{"compound": "orthorhombic ordered Zr0.5Ti0.5Si", "space_group": "Pmn21, #31", "system": "(100)-oriented surface, 3.7 Å thick layer", "method": "PBE", "density of states N(E) averaged over approximately E_F ± 0.2 eV [states/eV per atom]": 0.741}
{"compound": "orthorhombic ordered TaAs0.5P0.5", "space_group": "Imm2, #44", "system": "(010)-oriented surface, 6.8 Å thick layer", "method": "PBE", "density of states N(E) averaged over approximately E_F ± 0.2 eV [states/eV per atom]": 0.504}